Computed values

## rhombohedral Pb7Se6Te (space group R3m, no. 160)
MACE-MPA-0 (machine-learned potential) results
ΔH_f: -0.39 eV atom⁻¹

## monoclinic MnCoPd2Ni2 (space group P2/m, no. 10)
HSE06 results
remark: doubtful
ΔH_f: -0.33 eV atom⁻¹

## trigonal Sc2CuGa3 (space group P3m1, no. 156)
N12 results
ΔH_f: -0.62 eV atom⁻¹

## cubic LiLuRhSb (space group F-43m, no. 216)
r2SCAN+rVV10 results
ΔH_f: -0.91 eV atom⁻¹

## trigonal trizinc diantimonide (Zn3Sb2) (space group P-3m1, no. 164)
r²SCAN results
ΔH_f: 0.04 eV atom⁻¹
measured: Zn3Sb2 (phase not stated): formation enthalpy -30.5 kJ/mol (298 K)

## monoclinic CsTlIn2ICl3 (space group Cm, no. 8)
r²SCAN results
ΔH_f: -1.23 eV atom⁻¹

## orthorhombic Ti3SiC (space group Cmcm, no. 63)
HSE06 results
ΔH_f: -0.91 eV atom⁻¹

## monoclinic CaAu2GeS2Se2 (space group C2, no. 5)
vdW-DF-cx results
remark: doubtful: it includes the strain energy of another functional's geometry
ΔH_f: -0.61 eV atom⁻¹

## tetragonal Lu4Pd5In (space group P4/mmm, no. 123)
HSE06 results
ΔH_f: -0.99 eV atom⁻¹

## tetragonal Li8Si (space group I4/mmm, no. 139)
r2SCAN+rVV10 results
remark: doubtful: it includes the strain energy of another functional's geometry
ΔH_f: -0.10 eV atom⁻¹

## Ca4Se3 (space group R-3m)
optB86b-vdW results
remark: doubtful: it includes the strain energy of another functional's geometry
ΔH_f: -1.77 eV atom⁻¹

## hexagonal Pd3InSn2 (space group P63/mmc, no. 194)
PET-OMAD-S (machine-learned potential) results
ΔH_f: -0.47 eV atom⁻¹